We ran GGA-PBEsol on a neutral O vacancy (next to 2 Ir and 1 Mo) in MoIr3O8 (R-3) (24-atom cell, from the pure elements) and found that its E_f is 4.08 eV.

We ran r²SCAN+SOC on a neutral Zn vacancy (site 2 of 3) in Ba2Pt3PdZn4 (P-4m2) (30-atom cell, from the pure elements) (remark: doubtful: it includes the strain energy of another functional's geometry) and found that its E_f is 1.43 eV.

When a neutral Sc vacancy (13-fold site) in Sc6NiGa2 (P-62m) (27-atom cell, from the pure elements) is calculated with GGA-PBEsol, the E_f is 2.22 eV.

We ran GGA-PBEsol on a neutral Mn-on-Br antisite in K4MnBr6 (R-3c) (44-atom cell, from the pure elements) and found that its E_f is 6.79 eV.